Computed values

adsorbed CH3OH on chd-precovered (1.2 nm⁻²) Ru(10-15), 1.69 nm² cell, chd: 1,3-cyclohexadiene
functional: rev-vdW-DF2
smallest bond length between O of the adsorbate and Ru of the surface: 2.25 Å
adsorbate C–H bond length: 1.10 Å
adsorbate C–O bond length: 1.44 Å
adsorbate O–H bond length: 0.99 Å